First-principles data

r²SCAN run on AsOsSe in P2_1/c, no. 14 finished: calculated Eg = 1.06 eV
r2SCAN+rVV10 run on F10Rb4Zn3 in I4/mmm, no. 139 finished: total magnetic moment per atom = 0.00 μB/atom